We ran GGA-PBEsol on a (110)-oriented half-Heusler ScPdSb surface (film thickness 4.4 Å) and found that its average nearest-neighbor distance is 2.570 Å, its extent of the slab's atomic coordinates along the surface normal is 2.462 Å and its minimum interatomic distance is 2.487 Å.
When a (010)-oriented Zn₃SSeTe surface [Cm, No. 8] (film thickness 8.2 Å) is calculated with GGA-PBE, the ionization potential is 5.64 eV.